Calculated properties

orthorhombic Li2NaTaSe2S2 in Fmm2, no. 42 / r2SCAN0 / computed minimum direct band gap: 4.426 eV
Sr2LaTaO6 in R-3, on the lattice of Ba2LaTaO6 / DD-r2SCANH / computed minimum direct band gap: 6.263 eV
HgPbSeTe in R3m / r²SCAN / computed minimum direct band gap: 0.479 eV
tetragonal BaCu2O2 in I4_1/amd, no. 141 / HSE06 / computed minimum direct band gap: 2.680 eV
trigonal Ge3SeTe2 in P3m1, no. 156 / DD-r2SCANH / computed minimum direct band gap: 0.811 eV
VCoNiSi3 in R3m, +2.25% uniaxial strain along [1-100] / HSE06 / computed minimum direct band gap: 1.264 eV / median photon energy of the optical transitions: 3.012 eV
rhombohedral B2AsBi in R3m, no. 160 / BEEF-vdW (remark: doubtful: the gap is so narrow that the bands may be crossed or inverted) / computed minimum direct band gap: 0.070 eV
hexagonal Na2AgCuTe2 in P-6m2, no. 187 / r2SCAN50 / computed minimum direct band gap: 3.666 eV
triclinic C7H7ClO4 in P-1, no. 2, (010) plane strained biaxially by +4.5%, remaining dimensions unchanged / HSE06+D3 / computed minimum direct band gap: 3.985 eV
monoclinic HgSb2SeSCl2 in Cm, no. 8, (100)-plane biaxial strain: -1% / DD-RSH-CAM / computed minimum direct band gap: 2.118 eV
TlAg2BiCl6 in R-3 / r²SCAN / computed minimum direct band gap: 3.404 eV
rhombohedral PbB2ZrO6 in R-3, no. 148 / r²SCAN / computed minimum direct band gap: 4.625 eV